DFT results

Mg₃HgTe₄ (I4̄2m), temperature: 300, mass of: Hg, mass: 24.3
functional: Boltzmann equation in r²SCAN+rVV10, with Hg's mass set to 24.3
wave-like tunneling fraction of the lattice thermal conductivity at room temperature from the Boltzmann transport equation in r2SCAN with the mass of one element altered: 2.35 %
r2SCAN BTE 4ph share of heat-carrying phonon scattering at room temperature with mass substitution on one element: 27.3 %
mean free path above which phonons carry half of the heat at room temperature (Boltzmann transport equation, r²SCAN, altered mass for one element): 134.8 nm
r2SCAN phonon thermal conductivity in the a direction at room temperature from Boltzmann transport theory with one element's mass artificially altered: 5.32 W/m-K
κL along b at room temperature (r2SCAN, phonon BTE, modified mass for one element): 5.32 W/m-K
κL along c at room temperature (r2SCAN BTE, mass of one atomic species changed): 5.41 W/m-K

Lu₂Sn₂O₇ (lutetium stannate) (Fd3̄m), temperature: 300, mass of: Lu, mass: 45.0
functional: Boltzmann equation in r²SCAN, with Lu's mass set to 45
wave-like tunneling fraction of the lattice thermal conductivity at room temperature from the Boltzmann transport equation in r2SCAN with the mass of one element altered: 18.45 %
r2SCAN BTE 4ph share of heat-carrying phonon scattering at room temperature with mass substitution on one element: 10.1 %
mean free path above which phonons carry half of the heat at room temperature (Boltzmann transport equation, r²SCAN, altered mass for one element): 57.0 nm
r2SCAN phonon thermal conductivity in the a direction at room temperature from Boltzmann transport theory with one element's mass artificially altered: 4.01 W/m-K
κL along b at room temperature (r2SCAN, phonon BTE, modified mass for one element): 4.01 W/m-K
κL along c at room temperature (r2SCAN BTE, mass of one atomic species changed): 4.01 W/m-K

Hg₂BeTe₃ (Cmc2₁), temperature: 300, mass of: Hg, mass: 65.4
functional: Boltzmann equation in r²SCAN, with Hg's mass set to 65.4
wave-like tunneling fraction of the lattice thermal conductivity at room temperature from the Boltzmann transport equation in r2SCAN with the mass of one element altered: 7.39 %
r2SCAN BTE 4ph share of heat-carrying phonon scattering at room temperature with mass substitution on one element: 29.8 %
mean free path above which phonons carry half of the heat at room temperature (Boltzmann transport equation, r²SCAN, altered mass for one element): 61.5 nm
r2SCAN phonon thermal conductivity in the a direction at room temperature from Boltzmann transport theory with one element's mass artificially altered: 1.32 W/m-K
κL along b at room temperature (r2SCAN, phonon BTE, modified mass for one element): 1.45 W/m-K
κL along c at room temperature (r2SCAN BTE, mass of one atomic species changed): 1.60 W/m-K

SiTeS (P2₁/c), temperature: 300, mass of: Si, mass: 72.6
functional: Boltzmann equation in r²SCAN+D4, with Si's mass set to 72.6
wave-like tunneling fraction of the lattice thermal conductivity at room temperature from the Boltzmann transport equation in r2SCAN with the mass of one element altered: 2.94 %
r2SCAN BTE 4ph share of heat-carrying phonon scattering at room temperature with mass substitution on one element: 15.4 %
mean free path above which phonons carry half of the heat at room temperature (Boltzmann transport equation, r²SCAN, altered mass for one element): 20.8 nm
r2SCAN phonon thermal conductivity in the a direction at room temperature from Boltzmann transport theory with one element's mass artificially altered: 0.86 W/m-K
κL along b at room temperature (r2SCAN, phonon BTE, modified mass for one element): 1.50 W/m-K
κL along c at room temperature (r2SCAN BTE, mass of one atomic species changed): 2.89 W/m-K